First-principles data

We ran GGA-PBEsol on KNa2AsO4 (I-42m) and found that its bulk modulus B0 is 43 GPa. When Ga2PAs (P3m1) is calculated with GGA-PBE, the bulk modulus B0 is 68 GPa.